| Formula | Space group | Case | Method | Highest spin magnetic moment among all atomic sites [μ_B] |
|---|---|---|---|---|
| GdNbO₄ | C2/c | +3% biaxial strain parallel to (001) | mBEEF | 6.824 |
| Co₄Ir₃Ru | C2/m | parallel spins | SOGGA | 1.256 |